| formula | space group | functional | remark | net moment [μB per atom] | measured |
|---|---|---|---|---|---|
| MoIBr2 | Cmcm | HSE | - | 0.00 | - |
| Li5Ni2NbO8 | P2/c | r²SCAN | - | 0.00 | - |
| W2O3I4 | C2/m | HSE06+D3 | - | 0.00 | - |
| Sc6PuO12 | R-3 | r²SCAN | the magnetic order is undecided | 0.11 | - |
| Ra3IBr5 | Amm2 | r2SCAN+rVV10 | - | 0.00 | - |
| Mn2F5 | P2_1 | r2SCAN+U | the magnetic order is undecided | 1.29 | - |
| Mg2Pt2Sn | P-3m1 | GGA-PBE | - | 0.00 | - |
| Lu2Co12P7 | P-6 | r²SCAN | - | 0.30 | saturation moment per atom = 0.19 μB |
| TlSrF3 | P4/nmm | HSE | - | 0.00 | - |
| V3Pt | Fm-3m | GGA-PBE | - | 0.00 | - |
| CsRb2F6 | Immm | PBE0 | - | 0.00 | - |
| Nd2ReO5 | I4/m | r²SCAN | 4f moments left out | 0.00 | - |
| CaCo2P2 | I4/mmm | GGA-PBE | - | 0.24 | - |
| Mn3Cr4As2Te6 | R-3m | r2SCAN+rVV10 | - | 1.80 | - |
| BaRu4B4 | P4_2/n | GGA-PBE | - | 0.00 | - |
| Y6Co6Ni16Al | Fm-3m | r²SCAN | - | 0.46 | - |